| Formula | Symmetry | System | Functional | Principal component of A(¹⁴N) with the smallest absolute value [MHz] | ¹⁴N principal hyperfine coupling constant (middle by magnitude) [MHz] | Largest-magnitude principal component of the nitrogen-14 hyperfine interaction [MHz] | Core spin-polarisation contribution to the ¹⁴N Fermi contact term [MHz] |
|---|---|---|---|---|---|---|---|
| wurtzite AlN | P63mc | Au on Al's site, charge 0, spin 1, about C1 symmetry, nucleus: N with 3 Al at 1.86 to 1.89 Å and 1 Au at 2.18 Å, 2.18 Å from the atom with the most spin | DFT-HSE06 | 1.05 | 2.08 | 31.1 | -10.1 |
| c-boron nitride | - | C on the N site adjacent to Mg on the B site, charge -1, spin 1/2, about C3v symmetry, nucleus: N with 3 B at 1.50 Å and 1 Mg at 1.83 Å, 3.04 Å from the atom with the most spin, mean of 3 alike | DFT-HSE06 | 1.17 | 1.18 | 3.94 | -0.72 |
| wurtzite gallium nitride | - | Cr on the Ga site, charge -1, spin 2, about C3v symmetry, nucleus: N with 4 Ga at 1.93 to 1.96 Å, 4.95 Å from the atom with the most spin, mean of 6 alike | DFT-HSE06 | 0.88 | 0.89 | 1.14 | -0.03 |